A defect pair of silicon-site boron and copper in an interstitial position in low quartz (silica) (charge -1, spin 1/2, about C2 symmetry, nucleus: O with 2 Si at 1.61 to 1.62 Å, 3.39 Å from the atom with the most spin, mean of 2 alike) was studied in r²SCAN on HSE06 geometries (remark: this charge is never the stable one; in a test radical the isotropic part was over 25% off the all-electron value), where its isotropic ¹⁷O hyperfine coupling a equals -6.28 MHz and its axial ¹⁷O hyperfine coupling b (A∥ = a + 2b) equals -0.86 MHz.